tin-doped ZrO$_{2}$ in the polar Pca2_1 phase, Sn on 3.12% of cation sites, unstressed, one Zr$_{31}$SnO$_{64}$ special quasi-random structure, single-domain, long axis labelled 1, positive 3 along the polarization relative to the fluorite parent phase / r2SCAN (remark: not checked against measurements) / elastic constant C11 328 GPa / elastic constant C22 382 GPa / elastic constant C33 374 GPa / elastic constant C23 121 GPa / elastic constant C13 89 GPa / elastic constant C12 124 GPa
wurtzite GaN with Zn on 16.7% of the cation sites and Si on 16.7% of the cation sites, stress-free, one quasi-random Ga32Zn8Si8N48 cell, single domain / HSE06 (remark: not checked against measurements) / elastic constant C11 358 GPa / elastic constant C12 131 GPa / elastic constant C13 99 GPa / elastic constant C33 389 GPa / elastic constant C44 98 GPa
wurtzite-type Zn$_{0.67}$Mg$_{0.33}$O with beryllium substituted on 8.33% of the cation sites, 0 GPa, Zn$_{28}$Mg$_{16}$Be$_{4}$O$_{48}$ quasirandom supercell, single configuration, one polar domain / LDA (remark: not checked against measurements) / elastic constant C11 220 GPa / elastic constant C12 128 GPa / elastic constant C13 115 GPa / elastic constant C33 212 GPa / elastic constant C44 46 GPa
wurtzite AlN with B on 4.17% of the cation sites, stress-free, one quasi-random Al46B2N48 cell, single domain / PBEsol (remark: not checked against measurements) / elastic constant C11 386 GPa / elastic constant C12 138 GPa / elastic constant C13 109 GPa / elastic constant C33 362 GPa / elastic constant C44 114 GPa